Simulation summary

When cyclo[CCH(O)CHCHCH] adsorbed on Rh(211) is calculated with rev-vdW-DF2 (remark: this method missed its lab check), the formation energy (against H2O(g), CH4(g) and H2(g)) is 5.05 eV.

When self-trapped holes (a peroxide at charge +2) in amorphous In-Ga-Zn oxide (In:Ga:Zn = 1:3:6) (on atoms within a few Å of an O site at the top of the valence band, originally bonded to Ga at 1.86 Å, Zn at 1.92 Å, In at 2.11 Å, Fermi level at the conduction band minimum, against the perfect film) is calculated with DFT-HSE06 (remark: a learned potential made the glass; not checked against measurements, and a related check on crystals missed; one site in one model), the formation energy (charge +2) is 4.30 eV.

When Cl on O's site in amorphous InGaZnO4 of low density (5.53 g/cm³) (mean over sites, Fermi level at the conduction band minimum, against ½Cl2 and ½O2) is calculated with HISS (remark: a learned potential made the glass; not checked against measurements), the formation energy (charge +1) is 2.03 eV.

We ran DD-PBE0 on interstitial O in amorphous In-Ga-O with an In/Ga atomic ratio of 1/1 (at a site where it rests at charge 0 as a peroxide ion, with O bonded to In at 2.19 Å, In at 2.24 Å, Ga at 2.33 Å, and O bonded to Ga at 1.87 Å, In at 2.36 Å, Fermi level at the conduction band minimum, against ½O2) (remark: a learned potential made the glass; not checked against measurements, and a related check on crystals missed; one site in one model) and found that its formation energy (charge 0) is 1.22 eV and its formation energy (charge -2) is -1.21 eV.

When N occupying the oxygen site in a-Ga₂O₃ (in place of an O atom that had three Ga neighbors at 1.84, 1.84 and 1.91 Å, Fermi level at the bottom of the conduction band, with 1/2 N₂ and 1/2 O₂ as references) is calculated with DFT-HSE06 (remark: a learned potential made the glass; not checked against measurements, and a related check on crystals missed; a single hole may be bound too weakly; one site in one model; may include the glass's own relaxation), the formation energy (charge 0) is 4.26 eV.

When Mo(NH)Cl₃(ads) on β-Mo₂N(001) (Mo/N-term.) is calculated with rev-vdW-DF2 (remark: this method missed its lab check; the program warned about an electronic state), the formation energy (against Mo(s), HCl(g), NH3(g) and H2(g)) is -5.48 eV.

We ran RPBE//rev-vdW-DF2 on CH3C(CH2)NH adsorbed on Ni/Si-terminated NiSi(111) (remark: the same calculation in rev-vdW-DF2 missed its lab check) and found that its formation energy (against CH4(g), NH3(g) and H2(g)) is 2.66 eV.

We ran RPBE//rev-vdW-DF2 on SiH₃* on Ru(0001) at an acac precoverage of 1.9 nm⁻² (1.59 nm² cell, acac: acetylacetonate) (remark: the same calculation in rev-vdW-DF2 missed its lab check on clean surfaces; a bond is so stretched that an adsorbate may be little more than its pieces) and found that its formation energy (against SiH4(g) and H2(g)) is -1.50 eV.

When Al(CH3) adsorbed on Al/Rh-terminated RhAl(110) is calculated with optB88-vdW//rev-vdW-DF2 (remark: the same calculation in rev-vdW-DF2 missed its lab check), the formation energy (against Al(s), CH4(g) and H2(g)) is -1.03 eV.

We ran rev-vdW-DF2 on COOH adsorbed on Ni(111) (remark: this method missed its lab check) and found that its formation energy (against H2O(g), CH4(g) and H2(g)) is 1.44 eV.

We ran r2SCAN+rVV10//rev-vdW-DF2 on adsorbed CH₂CH(O)CHCH on Ir(111) (remark: the same calculation in rev-vdW-DF2 missed its lab check) and found that its formation energy (against CH4(g), H2O(g) and H2(g)) is 3.98 eV.

When atomic H adsorbed on Si-terminated tetragonal MoSi2(112) precovered with 1.6 N(CH3)2 per nm² (lateral cell area: 1.24 nm²) is calculated with RPBE//rev-vdW-DF2 (remark: the same calculation in rev-vdW-DF2 missed its lab check on clean surfaces), the formation energy (against H2(g)) is -0.40 eV and the change in adsorption energy from the clean surface (positive if weaker) is 0.08 eV.

We ran rev-vdW-DF2 on cyclo[CH(O)CH2CHCHCHCHCH2CH] adsorbed on Cu(111) (remark: this method missed its lab check) and found that its formation energy (against H2O(g), CH4(g) and H2(g)) is 9.22 eV.

When interstitial O in amorphous In-Zn-O with an In/Zn atomic ratio of 5/1 (site geometry at q = 0: peroxide, O(1)–In 2.16, 2.24 Å, O(2)–In 2.16, 2.28 Å, E_F = E_C, ½O₂ reference) is calculated with DD-PBE0 (remark: a learned potential made the glass; not checked against measurements, and a related check on crystals missed; one site in one model; includes a lasting rearrangement of the glass), the formation energy (charge -2) is -0.64 eV.

We ran DFT-HSE06 on interstitial H near the interface of amorphous HfO2 on amorphous SiO2 (0.7 Å into the amorphous SiO2 from interface 2, bonded to 1 O at charge +1, bonded to 1 Hf at charge -1, Fermi level at the VBM of amorphous HfO2, against H2 molecules) (remark: one site in one model; the H stays a proton, with its electrons on the stack's own atoms; not checked against measurements) and found that its formation energy (charge 0) is 2.06 eV.

We ran RPBE//rev-vdW-DF2 on adsorbed CH₃NC(CH₃)NCH on Co(0001) (remark: the same calculation in rev-vdW-DF2 missed its lab check) and found that its formation energy (against CH4(g), NH3(g) and H2(g)) is 6.17 eV.